Calculated properties

## Ag2MgGeTe4 in I-42m
HSE06 + spin-orbit coupling results
intrinsic σ/τ at 300 K: 5.6e-06 ×10¹⁸ per Ω m s
intrinsic σ/τ at 600 K: 0.0065 ×10¹⁸ per Ω m s
intrinsic σ/τ at 900 K: 0.098 ×10¹⁸ per Ω m s

## orthorhombic CuS in Cmcm
r2SCAN + spin-orbit coupling results
remark: The undoped crystal's own electrons and holes change the coefficient by 10 μV/K or more up to 10²¹ per cm³ at 300 K, up to 10²¹ at 600 K and up to 10²¹ at 900 K, and the second set's often at heavier doping and lower temperature too. Those values hang on the overlap, and on giving electrons and holes the same relaxation time. r2SCAN can close a real gap. HSE06 gives these bands no gap
σ_a/τ (undoped, 300 K): 340 ×10¹⁸ per Ω m s
σ_a/τ (undoped, 600 K): 340 ×10¹⁸ per Ω m s
σ_a/τ (undoped, 900 K): 330 ×10¹⁸ per Ω m s
intrinsic electrical conductivity in the b direction divided by the relaxation time at 300 K: 330 ×10¹⁸ per Ω m s
intrinsic electrical conductivity in the b direction divided by the relaxation time at 600 K: 330 ×10¹⁸ per Ω m s
intrinsic electrical conductivity in the b direction divided by the relaxation time at 900 K: 330 ×10¹⁸ per Ω m s

## monoclinic CdCu2GeS2Te2 in C2
r2SCAN + spin-orbit coupling results
remark: The undoped crystal's own electrons and holes change the coefficient by 10 μV/K or more up to 10¹⁸ per cm³ at 600 K and up to 10¹⁹ at 900 K, and the second set's often at heavier doping and lower temperature too. Those values, of which some even have their sign reversed, hang on the gap, and on giving electrons and holes the same relaxation time. r2SCAN usually makes a gap too narrow. HSE06 gives these bands a gap of 0.97 eV
largest principal value of the undoped σ/τ tensor at 300 K: 0.00098 ×10¹⁸ per Ω m s
largest principal value of the undoped σ/τ tensor at 600 K: 0.093 ×10¹⁸ per Ω m s
largest principal value of the undoped σ/τ tensor at 900 K: 0.55 ×10¹⁸ per Ω m s
second-largest principal value of intrinsic σ/τ at 300 K: 0.00083 ×10¹⁸ per Ω m s
second-largest principal value of intrinsic σ/τ at 600 K: 0.085 ×10¹⁸ per Ω m s
second-largest principal value of intrinsic σ/τ at 900 K: 0.55 ×10¹⁸ per Ω m s

## zinc-blende SeZn
r2SCAN + spin-orbit coupling results
intrinsic σ/τ at 900 K: 9.5e-05 ×10¹⁸ per Ω m s

## monoclinic ordered ZnSnSb1.5As0.5 in C2
HSE06 + spin-orbit coupling results
largest principal value of the undoped σ/τ tensor at 300 K: 0.00089 ×10¹⁸ per Ω m s
largest principal value of the undoped σ/τ tensor at 600 K: 0.081 ×10¹⁸ per Ω m s
largest principal value of the undoped σ/τ tensor at 900 K: 0.53 ×10¹⁸ per Ω m s
second-largest principal value of intrinsic σ/τ at 300 K: 0.00070 ×10¹⁸ per Ω m s
second-largest principal value of intrinsic σ/τ at 600 K: 0.063 ×10¹⁸ per Ω m s
second-largest principal value of intrinsic σ/τ at 900 K: 0.43 ×10¹⁸ per Ω m s

## monoclinic Ag2HgS3SeSi in Cm
r2SCAN + spin-orbit coupling results
remark: The undoped crystal's own electrons and holes change the coefficient by 10 μV/K or more up to 10¹⁸ per cm³ at 600 K and up to 10¹⁹ at 900 K, and the second set's often at heavier doping and lower temperature too. Those values, of which some even have their sign reversed, hang on the gap, and on giving electrons and holes the same relaxation time. r2SCAN usually makes a gap too narrow. HSE06 gives these bands a gap of 1.33 eV
intrinsic σ/τ at 600 K: 0.0078 ×10¹⁸ per Ω m s
intrinsic σ/τ at 900 K: 0.12 ×10¹⁸ per Ω m s

## 1T-Se2Sn
r2SCAN + spin-orbit coupling results
remark: The undoped crystal's own electrons and holes change the coefficient by 10 μV/K or more up to 10¹⁸ per cm³ at 600 K and up to 10¹⁹ at 900 K, and the second set's often at heavier doping and lower temperature too. Those values, of which some even have their sign reversed, hang on the gap, and on giving electrons and holes the same relaxation time. r2SCAN usually makes a gap too narrow. HSE06 gives these bands a gap of 1.21 eV
σ_a/τ (undoped, 600 K): 0.0060 ×10¹⁸ per Ω m s
σ_a/τ (undoped, 900 K): 0.18 ×10¹⁸ per Ω m s
σ_cc/τ at zero doping and T = 600 K: 0.0044 ×10¹⁸ per Ω m s
σ_cc/τ at zero doping and T = 900 K: 0.11 ×10¹⁸ per Ω m s

## Sn3S4 in C2/m
r2SCAN + spin-orbit coupling results
remark: The undoped crystal's own electrons and holes change the coefficient by 10 μV/K or more up to 10¹⁸ per cm³ at 600 K and up to 10¹⁹ at 900 K, and the second set's often at heavier doping and lower temperature too. Those values, of which some even have their sign reversed, hang on the gap, and on giving electrons and holes the same relaxation time. r2SCAN usually makes a gap too narrow. HSE06 gives these bands a gap of 0.73 eV
undoped conductivity-to-relaxation-time ratio in the third most conductive principal direction at 300 K: 3.6e-05 ×10¹⁸ per Ω m s
undoped conductivity-to-relaxation-time ratio in the third most conductive principal direction at 600 K: 0.013 ×10¹⁸ per Ω m s
undoped conductivity-to-relaxation-time ratio in the third most conductive principal direction at 900 K: 0.17 ×10¹⁸ per Ω m s

## rhombohedral Pt2RbSe3 in R-3m
HSE06 + spin-orbit coupling results
σ_a/τ (undoped, 900 K): 0.0014 ×10¹⁸ per Ω m s
σ_cc/τ at zero doping and T = 900 K: 0.00060 ×10¹⁸ per Ω m s

## tetragonal Ba5BiO2Sb in P4/mmm
r2SCAN + spin-orbit coupling results
remark: The undoped crystal's own electrons and holes change the coefficient by 10 μV/K or more up to 10¹⁸ per cm³ at 600 K and up to 10¹⁹ at 900 K, and the second set's often at heavier doping and lower temperature too. Those values, of which some even have their sign reversed, hang on the gap, and on giving electrons and holes the same relaxation time. r2SCAN usually makes a gap too narrow. HSE06 gives these bands a gap of 0.52 eV
σ_a/τ (undoped, 300 K): 0.0011 ×10¹⁸ per Ω m s
σ_a/τ (undoped, 600 K): 0.071 ×10¹⁸ per Ω m s
σ_a/τ (undoped, 900 K): 0.37 ×10¹⁸ per Ω m s
σ_cc/τ at zero doping and T = 300 K: 0.0018 ×10¹⁸ per Ω m s
σ_cc/τ at zero doping and T = 600 K: 0.13 ×10¹⁸ per Ω m s
σ_cc/τ at zero doping and T = 900 K: 0.76 ×10¹⁸ per Ω m s

## tetragonal H5La2 in I4_1/amd
r2SCAN + spin-orbit coupling results
remark: The undoped crystal's own electrons and holes change the coefficient by 10 μV/K or more up to 10²¹ per cm³ at 300 K, up to 10²¹ at 600 K and up to 10²¹ at 900 K, and the second set's often at heavier doping and lower temperature too. Those values, of which some even have their sign reversed, hang on the overlap, and on giving electrons and holes the same relaxation time. r2SCAN can close a real gap. HSE06 gives these bands no gap
σ_a/τ (undoped, 300 K): 70 ×10¹⁸ per Ω m s
σ_a/τ (undoped, 600 K): 75 ×10¹⁸ per Ω m s
σ_a/τ (undoped, 900 K): 80 ×10¹⁸ per Ω m s
σ_cc/τ at zero doping and T = 300 K: 180 ×10¹⁸ per Ω m s
σ_cc/τ at zero doping and T = 600 K: 180 ×10¹⁸ per Ω m s
σ_cc/τ at zero doping and T = 900 K: 180 ×10¹⁸ per Ω m s

## trigonal BaBi2Ca2 in P-3m1
HSE06 + spin-orbit coupling results
intrinsic σ/τ at 600 K: 7e-05 ×10¹⁸ per Ω m s
intrinsic σ/τ at 900 K: 0.0066 ×10¹⁸ per Ω m s